1. amorphous GaZnO_x (Ga/Zn = 5/1), O atom (of a hydroxyl; neighbours Ga at 1.83 Å (which has 4 O), Ga at 1.92 Å (3 O); H at 1.054 Å; 1.05 Å from the defect) at interstitial H (charge -1; as a hydroxyl; nearest metals Ga at 2.3 Å, Ga at 2.4 Å, Ga at 2.6 Å, Ga at 2.7 Å and Zn at 3.1 Å): LAK ΔSCF on r²SCAN geometries (remark: a learned potential made the glass; metals trap two of the electrons; without the cell's charged background, about 0.2 eV higher per unit of positive charge) XPS chemical shift ΔEb of the O 1s level relative to its mean in the defect-free film 0.88 eV
2. amorphous GaZnO_x (Ga/Zn = 2/1), O atom (neighbours Ga at 1.82 Å (which has 4 O), Ga at 1.94 Å (4 O), Zn at 2.02 Å (5 O); 3.71 Å from the defect) at interstitial H (charge -1; as H on metal; nearest metals Zn at 1.6 Å, Ga at 1.8 Å, Ga at 2.9 Å, Zn at 3.1 Å and Zn at 3.2 Å): HSE06 ΔSCF on r²SCAN geometries (remark: not checked against measurements; a learned potential made the glass; usually not the lowest form at this charge; without the cell's charged background, about 0.2 eV higher per unit of positive charge) XPS chemical shift ΔEb of the O 1s level relative to its mean in the defect-free film -0.66 eV
3. amorphous GaZnO_x (Ga/Zn = 1/2), O atom (neighbours Ga at 1.86 Å (which has 4 O), Ga at 1.89 Å (3 O), Zn at 1.91 Å (3 O); 2.85 Å from the defect) at an O vacancy with one H 3.8 Å away (charge -1; as H on metal; the missing O was bonded to 2 Ga and 1 Zn; the metals nearest to the vacant site are Zn at 1.7 Å, Ga at 1.8 Å, Zn at 2.1 Å, Zn at 2.4 Å and Zn at 2.8 Å): LAK ΔSCF on r²SCAN geometries (remark: not checked against measurements; a learned potential made the glass; metals trap two of the electrons, and in HSE06 such forms are almost never as stable as charge +1; without the cell's charged background, about 0.2 eV higher per unit of positive charge) XPS chemical shift ΔEb of the O 1s level relative to its mean in the defect-free film 0.05 eV
4. Al2O3 on As-terminated In0.5Ga0.5As(001), O atom (bonded to 3 Al at 1.72 to 1.93 Å; 4.1 Å from the defect's centre; 3.3 Å into the amorphous Al2O3 from the interface) at an O vacancy (charge 0; 2.8 Å into the amorphous Al2O3 from the interface) in a stack: r²SCAN ΔSCF on HSE06 geometries (remark: atoms' shifts narrowly missed their lab check; one small model of the interface; the alloy is an ordered stand-in) O 1s chemical shift from the average binding energy in the bulk-like region of the amorphous Al2O3 in the absence of the defect -0.35 eV
5. hydroxylated monoclinic HfO2(-111), with 2.3 terminal OH and 2.3 bridging OH per nm², O atom (in H2O2Zr; bonded to H and Zr) of the adsorbed product of the step O-H* + O-Zr(OH)3* → (O)2Zr(OH)2* + H2O (earlier: ZrCl4 binds at O-H and loses Cl as HCl, then H2O replaces the grafted group's Cl with OH, releasing HCl (three times)), coverage 0.76 per nm²: HSE06 ΔSCF on r²SCAN+rVV10 geometries (remark: not checked against measurements; the product may have lower forms) O 1s core-level shift with respect to O bound to 2 H atoms in gaseous H2O -2.86 eV
6. amorphous InZnO_x (In/Zn = 1/2), O atom (neighbours Zn at 1.97 Å (which has 4 O), Zn at 2.07 Å (5 O), In at 2.08 Å (5 O), In at 2.29 Å (5 O); 2.93 Å from the defect) at an O vacancy (charge 0; the missing O was bonded to 1 In and 3 Zn; nearest metals Zn at 1.7 Å, Zn at 1.8 Å, In at 2.2 Å, Zn at 2.7 Å and In at 3.0 Å): HSE06 ΔSCF on r²SCAN geometries (remark: not checked against measurements; a learned potential made the glass; it may ionize in a larger cell; includes a lasting rearrangement of the glass) XPS chemical shift ΔEb of the O 1s level relative to its mean in the defect-free film -0.13 eV
7. amorphous GaZnO_x (Ga/Zn = 1/1), O atom (of those within 4 Å) whose 1s level changes most at an O vacancy holding one H (charge -1; with two electrons trapped on metals): r²SCAN ΔSCF (remark: not checked against measurements; a learned potential made the glass; without the cell's charged background, about 0.2 eV higher per unit of positive charge; some sites may ionize in a larger cell; some sites aren't minima in HSE06; some sites include a lasting rearrangement of the glass) average O 1s chemical shift from the mean oxygen binding energy in the defect-free film (27 sites) -0.36 eV, O 1s BE shift vs. the defect-free film's O mean (lowest of 27 sites) -1.22 eV, O 1s core-level binding energy shift relative to the O average in the defect-free film (maximum over 27 sites) 0.35 eV, O 1s XPS binding energy shift from the oxygen average of the defect-free film, mean of the 11 sites coordinated to 2 Ga and 1 Zn -0.28 eV, O 1s XPS binding energy shift from the oxygen average of the defect-free film, mean of the 3 sites coordinated to 2 Ga and 2 Zn -0.16 eV, O 1s XPS binding-energy shift from the element's average in the defect-free film (mean over the 3 sites 3-fold coordinated by Ga) -0.33 eV
8. a-HfO2/a-Al2O3 stack, O atom (bonded to 2 Al at 1.70 to 1.76 Å with an angle of 145°; 4.4 Å from the defect's centre; 5.5 Å into the amorphous Al2O3 from the other interface) at an O vacancy (charge 0; 4.2 Å into the amorphous Al2O3 from the interface) in a stack: PBEsol ΔSCF on HSE06 geometries (remark: atoms' shifts narrowly missed their lab check; one small model of the interface; not converged with the cell's size) O 1s chemical shift from the average binding energy in the bulk-like region of the amorphous Al2O3 in the absence of the defect -0.68 eV, ΔE_init(O 1s) relative to the mean binding energy inside defect-free a-Al2O3 -0.70 eV
9. periclase (MgO), hydrogen–scandium complex (H_i–Sc_Mg), charge 0, atom: O with 5 Mg at 2.10 to 2.14 Å and 1 Sc at 2.19 Å, 2.2 Å from the defect: HSE06 ΔSCF on r²SCAN geometries (remark: such values missed their lab check) EB(O 1s) − EB(O 1s, perfect crystal) 0.12 eV
10. α-quartz GeO2 [P3121, No. 152], yttrium–silicon complex (YGe–SiGe), charge -1, atom: O with 1 Si at 1.58 Å and 1 Y at 2.10 Å, 1.6 Å from the defect: r²SCAN ΔSCF (remark: such values missed their lab check) EB(O 1s) − EB(O 1s, perfect crystal) -2.18 eV, initial-state O 1s binding-energy shift with respect to the pristine crystal -2.49 eV, core-hole screening component of the oxygen 1s XPS chemical shift vs. the defect-free crystal 0.31 eV
11. GeO2/Ge(001) interface, O atom (bonded to 3 Ge at 1.84 to 2.00 Å; 5.1 Å from the defect's centre; 1.9 Å into the amorphous GeO2 from the interface) at an O vacancy (charge 0; 4.9 Å into the amorphous GeO2 from the interface) in a stack: r²SCAN ΔSCF on HSE06 geometries (remark: atoms' shifts narrowly missed their lab check; one small model of the interface; atoms move off their sites; not converged with the cell's size) ΔBE (O 1s, same atom, with defect minus without) 1.44 eV
12. a-HfO2/a-In2O3 stack, O atom (bonded to 1 H at 0.97 Å and 2 In at 2.08 to 2.19 Å; bonded to the added H; 3.2 Å into the amorphous In2O3 from the interface) at an In vacancy with added 3 H (charge +2; 3.5 Å into the amorphous In2O3 from the interface) in a stack: PBEsol ΔSCF on HSE06 geometries (remark: atoms' shifts narrowly missed their lab check; one small model of the interface; includes a wider rearrangement of the stack) O 1s chemical shift from the average binding energy in the bulk-like region of the amorphous In2O3 in the absence of the defect 1.10 eV, ΔE_init(O 1s) relative to the mean binding energy inside defect-free a-In2O3 0.19 eV, final-state contribution to the O 1s core-level shift relative to the mean line inside defect-free amorphous In2O3 0.91 eV